Calculated properties

Formula	Space group	Method	d_min(I–first shell) [Å]	Maximum first-shell bond length around iodine [Å]
C8H8I4	#14	r²SCAN+D3(BJ)	2.106	2.114